First-principles data

| Crystal | Symmetry | Functional | Theoretical density [g/cc] | Decomposition energy ΔEd (compound minus competing phases) [meV per atom] | Cohesive energy [eV/atom] |
|---|---|---|---|---|---|
| monoclinic K₃SrCaY₃Mn₄O₁₆ | P2₁/m | r²SCAN | 4.72 | 33 | 5.44 |
| tetragonal Ba₃SrHf₄O₁₂ | I4/mmm | r²SCAN | 8.10 | 11 | 7.01 |